Calculated properties

With r2SCAN ΔSCF on r2SCAN+rVV10 geometries, we obtain for a Ga atom (in C2H6GaO3; bonded to O and C, and to 2 O of the surface) of the adsorbed product of the step O-GaMe2* + O3 → O-GaMe(OOOMe)* (earlier: GaMe3 binds at O-H and loses Me as CH4) on hydroxyl-covered β-Ga2O3(010) slab with 5.8 terminal and 5.8 bridging OH per nm² of surface (adsorbate coverage of 0.73 per nm²) (remark: its lab check passed, but had no case like this; the product may have lower forms) a core-level Ga 2p3/2 binding-energy shift (relative to the substrate's own line) of 0.48 eV, an initial-state part of the Ga 2p3/2 shift (relative to the substrate's own line) of 0.49 eV and a final-state (screening) part of the Ga 2p3/2 shift (relative to the substrate's own line) of -0.01 eV.